Computed values

Task: estimate the AM05 result for rhombohedral CdPbSSe (R3m).
Answer: lowest optical-branch frequency at the BZ center (negative for an imaginary mode) 67.66 cm^-1

Task: estimate the PBE result for cristobalite-type BAsO4 (I-4) (+3% uniaxial strain along [110]).
Answer: lowest optical-branch frequency at the BZ center (negative for an imaginary mode) 190.2 cm^-1

Task: estimate the PET-OMat-S (machine-learned potential) result for hcp Ag (P6_3/mmc).
Answer: lowest optical-branch frequency at the BZ center (negative for an imaginary mode) 65.72 cm^-1

Task: estimate the PBE+D3(BJ) result for trigonal MgHg3S2Te2 (P3m1).
Answer: lowest optical-branch frequency at the BZ center (negative for an imaginary mode) 12.15 cm^-1

Task: estimate the PBE result for zinc blende Si0.5Ge0.5 (biaxial ε∥ = +1.2%, (110) plane).
Answer: lowest optical-branch frequency at the BZ center (negative for an imaginary mode) 389.9 cm^-1

Q: What does r2SCAN give for anti-CdCl2-type Cs2O (R-3m) (+2.4% biaxial strain in the (0001) plane)?
A: The lowest optical-branch frequency at the BZ center (negative for an imaginary mode) is 51.52 cm^-1, the average ε∞ is 3.950 and the static refractive index n(0) averaged over directions is 1.988.

Task: estimate the rev-vdW-DF2 result for anatase TiO2 (uniaxially strained by +2.4% along [001], zero transverse strain).
Answer: lowest optical-branch frequency at the BZ center (negative for an imaginary mode) 117.4 cm^-1

Q: What does GFN1-xTB (tight binding) give for trigonal Ge3C (P3m1)?
A: The lowest optical-branch frequency at the BZ center (negative for an imaginary mode) is 42.86 cm^-1.

Task: estimate the PBE result for trigonal BaGaGeH (P3m1) (biaxial ε∥ = +1.5%, (11-20) plane).
Answer: lowest optical-branch frequency at the BZ center (negative for an imaginary mode) 89.86 cm^-1

Q: What does MACE-MPA-0 (machine-learned potential) give for orthorhombic BaCaZr2O6 (Amm2)?
A: The lowest optical-branch frequency at the BZ center (negative for an imaginary mode) is -93.09 cm^-1.

Q: What does PBE give for ZrO2 (Pnma)?
A: The lowest optical-branch frequency at the BZ center (negative for an imaginary mode) is 21.13 cm^-1, the average ε∞ is 3.219 and the static refractive index n(0) averaged over directions is 1.794.
Measurements on ZrO2 (phase not stated) find an electronic permittivity of 4.8 (refractive index squared) and a refractive index of 2.19 (average index).

Task: estimate the PBEsol result for sulvanite-type Cu3TaTe4.
Answer: lowest optical-branch frequency at the BZ center (negative for an imaginary mode) 64.41 cm^-1, average ε∞ 10.05, static refractive index n(0) averaged over directions 3.170 and birefringence Δn (ne − no) 0.000

Task: estimate the PBE result for Cs2PdC2 (P-3m1) (at 2 GPa).
Answer: lowest optical-branch frequency at the BZ center (negative for an imaginary mode) 29.48 cm^-1

Task: estimate the CHGNet 0.3.0 (machine-learned potential) result for orthorhombic Ta2O5 (Cmmm).
Answer: lowest optical-branch frequency at the BZ center (negative for an imaginary mode) -51.63 cm^-1

Task: estimate the SevenNet-l3i5 (machine-learned potential) result for tetragonal Sn2ZrTiO6 (P4/mmm).
Answer: lowest optical-branch frequency at the BZ center (negative for an imaginary mode) -300.0 cm^-1

Task: estimate the PBEsol result for Ga4As3P (P-43m) (remark: doubtful: the pseudopotential, basis or grid may have caused an error).
Answer: lowest optical-branch frequency at the BZ center (negative for an imaginary mode) 138.7 cm^-1

Q: What does PBE+D3(BJ) give for CdI2-type PtSe2?
A: The lowest optical-branch frequency at the BZ center (negative for an imaginary mode) is 160.0 cm^-1.

Q: What does PET-MAD-S 1.6+D3(BJ) (machine-learned potential) give for trigonal Al3AsSb2 (P3m1) (biaxial ε∥ = +1.5%, (11-20) plane)?
A: The lowest optical-branch frequency at the BZ center (negative for an imaginary mode) is 48.90 cm^-1.

Q: What does PBE give for cubic WO3 (Pm-3m) (remark: doubtful)?
A: The lowest optical-branch frequency at the BZ center (negative for an imaginary mode) is -270.5 cm^-1.

Q: What does GFN1-xTB (tight binding) give for orthorhombic SbB5N6 (Amm2)?
A: The lowest optical-branch frequency at the BZ center (negative for an imaginary mode) is -562.1 cm^-1.

Q: What does rigid-ion Morse (force field) give for monoclinic ordered Mg0.25Zn0.75O (Cm) (biaxial ε∥ = +2.4%, (100) plane)?
A: The lowest optical-branch frequency at the BZ center (negative for an imaginary mode) is 109.0 cm^-1.

Q: What does MACE-MPA-0 (machine-learned potential) give for rhombohedral Cd4SSeTe2 (R3m)?
A: The lowest optical-branch frequency at the BZ center (negative for an imaginary mode) is 23.20 cm^-1.

Task: estimate the PET-OMat-S+D3(BJ) (machine-learned potential) result for ZnO (uniaxially strained by +1.5% along [11-20]).
Answer: lowest optical-branch frequency at the BZ center (negative for an imaginary mode) 94.72 cm^-1

Q: What does MACE-MPA-0 (machine-learned potential) give for trigonal In5AlP4As2 (P3m1)?
A: The lowest optical-branch frequency at the BZ center (negative for an imaginary mode) is 31.63 cm^-1.